Task: estimate the RPBE//rev-vdW-DF2 result for CHC(C)OH adsorbed on Ir(211) (remark: the same calculation in rev-vdW-DF2 missed its lab check).
Answer: formation energy relative to CH4(g), H2O(g) and H2(g) 3.75 eV

Task: estimate the HISS result for F on O's site in amorphous In-Ga-Zn oxide (In:Ga:Zn = 4:2:3) (at an O site originally bonded to In at 2.07 Å, In at 2.10 Å, In at 2.17 Å, Fermi level at the conduction band minimum, against ½F2 and ½O2) (remark: a learned potential made the glass; not checked against measurements; one site in one model; the ion has left its site, so it's more like an interstitial near a neutral vacancy).
Answer: charged-state formation energy (q = -1) 0.05 eV

Q: What does r2SCAN+rVV10//rev-vdW-DF2 give for CHOH on the Ni/Si-terminated (111) surface of NiSi (remark: the same calculation in rev-vdW-DF2 missed its lab check)?
A: The formation energy relative to CH4(g), H2O(g) and H2(g) is 1.16 eV.

Task: estimate the PBEsol on r2SCAN geometries result for a neutral vacant tantalum site in TaB2 (P6/mmm) (remark: not checked against measurements).
Answer: formation energy relative to bulk Ta 0.76 eV